Simulation summary

With r2SCAN, we obtain for a Zn atom (bonded to 4 O at 1.94 to 2.03 Å) in low-density amorphous structure of InGaZnO₄ at 5.24 grams per cubic centimetre (no defects, quench #2) (remark: such values missed their lab check; a learned potential made the glass) a nuclear quadrupole coupling constant C_Q of ⁶⁷Zn of 38.3 MHz and a quadrupolar asymmetry parameter η_Q of 0.33.

With LAK on r2SCAN geometries, we obtain for a Zn atom (bonded to 5 O; to 4 O without the defect; 2.74 Å from the defect) at interstitial H (charge +1; as a hydroxyl; nearest metals Zn at 2.3 Å, Zn at 2.4 Å, Zn at 2.4 Å, Zn at 2.6 Å and Zn at 2.7 Å) in amorphous In-Ga-Zn oxide (In:Ga:Zn = 1:1:4) (remark: such values missed their lab check; a learned potential made the glass; includes a lasting rearrangement of the glass) a nuclear quadrupole coupling constant C_Q of ⁶⁷Zn of 23.2 MHz.

Calculations on a Zn atom (bonded to 5 O; 1.97 Å from the defect) at an O vacancy holding one H (charge +1; as H on metal; the missing O was bonded to 1 In and 3 Zn; nearest metals In at 1.9 Å, Zn at 2.0 Å, Zn at 2.0 Å, Zn at 2.3 Å and Zn at 3.4 Å) in amorphous indium zinc oxide with an atomic In:Zn ratio of 1:3 with HSE06 on r2SCAN geometries (remark: such values missed their lab check; a learned potential made the glass; includes a lasting rearrangement of the glass) yield a nuclear quadrupole coupling constant C_Q of ⁶⁷Zn of 16.2 MHz.

With HSE06 on r2SCAN geometries, we obtain for a Zn atom (bonded to 5 O at 2.03 to 2.21 Å) in amorphous gallium zinc oxide with an atomic Ga:Zn ratio of 1:1 (no defects, quench #2) (remark: such values missed their lab check; a learned potential made the glass) a nuclear quadrupole coupling constant C_Q of ⁶⁷Zn of 13.1 MHz.

With HSE06 on r2SCAN geometries, we obtain for a Zn atom (bonded to 5 O at 1.92 to 2.21 Å) in amorphous In-Ga-Zn oxide (In:Ga:Zn = 3:1:2) (defect-free, quenched sample 1) (remark: such values missed their lab check; a learned potential made the glass) a nuclear quadrupole coupling constant C_Q of ⁶⁷Zn of 26.7 MHz.

With LAK on r2SCAN geometries, we obtain for a Zn atom (bonded to 3 O; to 4 O without the defect; 1.67 Å from the defect) at an O vacancy (charge 0; the missing O was bonded to 1 In, 1 Ga and 1 Zn; nearest metals Zn at 1.7 Å, In at 1.8 Å, Ga at 2.4 Å, Zn at 2.9 Å and In at 3.2 Å) in amorphous In-Ga-Zn-O (In:Ga:Zn = 2:1:2) (remark: such values missed their lab check; a learned potential made the glass) a nuclear quadrupole coupling constant C_Q of ⁶⁷Zn of -13.7 MHz.

With HSE06 on r2SCAN geometries, we obtain for a Zn atom (bonded to 4 O; 3.62 Å from the defect) at an O vacancy holding one H (charge +1; as H on metal; the missing O was bonded to 2 Ga and 1 Zn; nearest metals Ga at 1.8 Å, Zn at 2.0 Å, Ga at 2.5 Å, Zn at 3.1 Å and Ga at 3.3 Å) in amorphous Ga-Zn oxide (Ga:Zn = 2:1) (remark: such values missed their lab check; a learned potential made the glass) a nuclear quadrupole coupling constant C_Q of ⁶⁷Zn of 26.8 MHz.

Calculations on a Zn atom (neighbours O at 1.97, 1.98 and 2.12 Å; H at 1.60 Å; nearest metal Zn at 2.59 Å; 1.6 Å from the defect) at interstitial H (charge -1; as H on metal; nearest metals Zn at 1.6 Å, Zn at 1.7 Å, In at 2.7 Å, In at 3.4 Å and Ga at 3.6 Å) in amorphous In-Ga-Zn oxide (In:Ga:Zn = 5:1:6) with LAK on r2SCAN geometries (remark: such values missed their lab check; a learned potential made the glass; usually not the lowest form at this charge; includes a lasting rearrangement of the glass) yield a nuclear quadrupole coupling constant C_Q of ⁶⁷Zn of 29.9 MHz and a quadrupolar asymmetry parameter η_Q of 0.57.

Calculations on a Zn atom (bonded to 4 O at 1.93 to 2.04 Å) in amorphous indium zinc oxide with an atomic In:Zn ratio of 5:1 (no defects, quench #1) with LAK on r2SCAN geometries (remark: such values missed their lab check; a learned potential made the glass; the sign means little, as η is near 1) yield a nuclear quadrupole coupling constant C_Q of ⁶⁷Zn of 23.8 MHz.

Calculations on a Zn atom (bonded to 4 O; 3.53 Å from the defect) at an O vacancy holding two H (charge 0; as two H on metals; the missing O was bonded to 2 Ga and 1 Zn; nearest metals Ga at 1.7 Å, Zn at 1.9 Å, Ga at 2.9 Å, Zn at 3.4 Å and Zn at 3.6 Å) in amorphous Ga-Zn oxide (Ga:Zn = 1:5) with r2SCAN (remark: such values missed their lab check; a learned potential made the glass; includes a lasting rearrangement of the glass) yield a nuclear quadrupole coupling constant C_Q of ⁶⁷Zn of -29.2 MHz and a quadrupolar asymmetry parameter η_Q of 0.51.

Calculations on a Zn atom (bonded to 4 O at 1.90 to 2.00 Å) in amorphous In-Ga-Zn-O (In:Ga:Zn = 2:1:1) (no defects, quench #1) with r2SCAN (remark: such values missed their lab check; a learned potential made the glass) yield a nuclear quadrupole coupling constant C_Q of ⁶⁷Zn of 13.7 MHz and a quadrupolar asymmetry parameter η_Q of 0.64.

With LAK on r2SCAN geometries, we obtain for a Zn atom (bonded to 4 O; to 5 O without the defect; 3.49 Å from the defect) at interstitial H (charge -1; as H on metal; nearest metals In at 1.8 Å, In at 2.5 Å, In at 2.9 Å, Zn at 3.3 Å and Zn at 3.5 Å) in amorphous In-Ga-Zn oxide (In:Ga:Zn = 4:1:1) (remark: such values missed their lab check; a learned potential made the glass; usually not the lowest form at this charge; includes a lasting rearrangement of the glass) a nuclear quadrupole coupling constant C_Q of ⁶⁷Zn of -21.8 MHz.

Calculations on a Zn atom (bonded to 3 O and 1 H; to 4 O without the defect; 1.74 Å from the defect) at an O vacancy holding two H (charge 0; as two H on metals; the missing O was bonded to 1 In, 1 Ga and 2 Zn; nearest metals Ga at 1.9 Å, Zn at 2.1 Å, Zn at 2.1 Å, In at 2.4 Å and Zn at 3.3 Å) in amorphous In-Ga-Zn-O (In:Ga:Zn = 2:1:3) with LAK on r2SCAN geometries (remark: such values missed their lab check; a learned potential made the glass) yield a nuclear quadrupole coupling constant C_Q of ⁶⁷Zn of 21.2 MHz.

Calculations on a Zn atom (bonded to 4 O; 3.44 Å from the defect) at interstitial H (charge -1; as H on metal; nearest metals Zn at 1.6 Å, Zn at 1.7 Å, Zn at 2.7 Å, Zn at 2.7 Å and Zn at 2.8 Å) in amorphous In-Zn oxide (In:Zn = 1:5) with LAK on r2SCAN geometries (remark: such values missed their lab check; a learned potential made the glass; usually not the lowest form at this charge) yield a nuclear quadrupole coupling constant C_Q of ⁶⁷Zn of 26.9 MHz.

With HSE06 on r2SCAN geometries, we obtain for a Zn atom (bonded to 4 O; 3.10 Å from the defect) at an O vacancy holding one H (charge -1; as H on metal; the missing O was bonded to 1 In, 1 Ga and 2 Zn; nearest metals Zn at 1.6 Å, In at 2.0 Å, In at 2.2 Å, Zn at 2.3 Å and Ga at 3.0 Å) in amorphous In-Ga-Zn-O (In:Ga:Zn = 4:2:3) (remark: such values missed their lab check; a learned potential made the glass; it may ionize in a larger cell; metals trap two of the electrons, and in HSE06 such forms are almost never as stable as charge +1) a nuclear quadrupole coupling constant C_Q of ⁶⁷Zn of 15.9 MHz.

Calculations on a Zn atom (bonded to 4 O; 3.20 Å from the defect) at interstitial H (charge -1; as H on metal; nearest metals Zn at 1.6 Å, In at 1.9 Å, Zn at 2.7 Å, Zn at 2.8 Å and Zn at 2.8 Å) in amorphous In-Zn oxide (In:Zn = 1:2) with HSE06 on r2SCAN geometries (remark: such values missed their lab check; a learned potential made the glass; the structure isn't a minimum in HSE06; usually not the lowest form at this charge) yield a nuclear quadrupole coupling constant C_Q of ⁶⁷Zn of -20.6 MHz.